Computed values

Calculations on YLuCu$_{2}$C$_{2}$ (space group Fmmm, No. 69) with PET-OMat-S (machine-learned potential) yield a B$_{0}$ of 121 GPa.
With MACE-MPA-0 (machine-learned potential), we obtain for Sc2MnRh3 (space group Cmmm) a B$_{0}$ of 148 GPa.
Calculations on CsAuO (space group I4/mmm, No. 139) with HSE06 yield a B$_{0}$ of 24 GPa.
Calculations on Sc$_{6}$SbSe$_{5}$ (space group C2/m, No. 12) with PET-OMat-S (machine-learned potential) yield a B$_{0}$ of 76 GPa.
With PBEsol, we obtain for Lu4Te2SeS (space group P2/m) a B$_{0}$ of 83 GPa.
With Stillinger-Weber (force field), we obtain for Cd$_{4}$Hg$_{2}$S$_{3}$Te$_{3}$ (space group Cm, No. 8) a B$_{0}$ of 51 GPa.
With rVV10, we obtain for TaWO$_{4}$ (space group Cm, No. 8) a B$_{0}$ of 105 GPa.
With SevenNet-l3i5 (machine-learned potential), we obtain for Li$_{6}$Be$_{3}$Si$_{2}$Ge (space group Imm2, No. 44) a B$_{0}$ of 66 GPa.
With PBEsol, we obtain for ZnGa$_{2}$S$_{2}$Te$_{2}$ (space group P1, No. 1) a B$_{0}$ of 41 GPa.
With r2SCAN, we obtain for NaAgGa$_{2}$Te$_{4}$ (space group I$\bar{4}$, No. 82) a B$_{0}$ of 36 GPa.
With EAM (force field), we obtain for FePt$_{2}$Ni$_{8}$ (space group C2/m, No. 12) a B$_{0}$ of 187 GPa.
With PET-OMAD-S (machine-learned potential), we obtain for Cu$_{3}$SbTeSe$_{3}$ (space group Cm, No. 8) a B$_{0}$ of 63 GPa.